DFT results

WC predicts that Al₄Ni₂TaTi (Pmm2, no. 25) has an average DOS within approximately ±0.4 eV of the Fermi level of 0.718 states/eV per atom. MACE-MPA-0 (machine-learned potential) predicts that CoPd₂K₂S₄ (Fmmm, no. 69) has a bulk modulus K of 18 GPa. GAM gives a cobalt-on-nickel substitution in normal spinel nickel aluminate (with 25% cobalt) a spin polarisation near the Fermi level of -100 %, a total spin moment per cell of 9 μB and a largest single-site spin moment (m_max) of 2.608 μB. r2SCAN gives a platinum-on-cobalt substitution (next to 6 Sc and 3 Zn) in ZnCoSc (P31m, no. 157) (substituted fraction x = 1/9) a lattice constant a of 6.664 Å, a lattice parameter c of 3.585 Å, a mean distance between the dopant and its 9 nearest neighbours of 2.716 Å and a change in average atomic volume of 1.702 %. PBEsol predicts that the (010) surface of Hg₂MgTe₃ (Imm2, no. 44) (film 6.9 angstroms in thickness) has an electron affinity (EA) of 4.13 eV. GAM gives the (100) surface of Cu₂CsCl₂I (P2₁/m, no. 11) (film 14.1 angstroms in thickness) a valence band maximum below the vacuum level of 4.52 eV. PBEsol predicts that a silicon-on-indium substitution (site 2 of 2) in In₄Ag₁₅Au (P4/mmm, no. 123) (substituted fraction x = 1/8) has an average DOS within approximately ±0.4 eV of the Fermi level of 0.296 states/eV per atom. optPBE-vdW gives the (0001) surface of Au₃Mn (P6₃/mmc, no. 194) (film 7.0 angstroms in thickness) (remark: not the ground state; doubtful: it includes the strain energy of another functional's geometry) a surface energy per unit area of 0.89 J/m^2. vdW-DF-cx gives the (100) surface of GaNi₂Y₂ (Immm, no. 71) (film 6.2 angstroms in thickness) a work function Φ of 2.95 eV. r2SCAN predicts that a lead-on-manganese substitution in hexagonal CoMnGe (substituted fraction x = 1/12) has an energy of substitution of 3.84 eV. PBEsol gives MgPd₃ (Fmmm, no. 69) an average DOS within approximately ±0.4 eV of the Fermi level of 0.811 states/eV per atom, a polycrystalline shear modulus in the Voigt-Reuss-Hill approximation of 52.05 GPa, an E_VRH of 140.1 GPa, a Poisson's ratio from the Hill-averaged bulk and shear moduli of 0.346, a longitudinal sound velocity vl (polycrystalline) of 4.814 km s⁻¹ and a shear sound speed (polycrystalline) of 2.336 km s⁻¹. r2SCAN gives RuCo₄Mn (Amm2, no. 38) an average DOS within approximately ±0.4 eV of the Fermi level of 1.263 states/eV per atom, a spin polarisation near the Fermi level of -11.17 % and a largest single-site spin moment (m_max) of 3.088 μB.